Computed values

HSE06@PBE run on Si2GeO6 (C222, #21), -0.8% biaxial strain parallel to (001) finished: calculated energy band gap = 6.41 eV
PBE+D3(BJ) run on ZnAl2SiO6 (P-3m1, #164), under 4.5 GPa finished: calculated energy band gap = 0.71 eV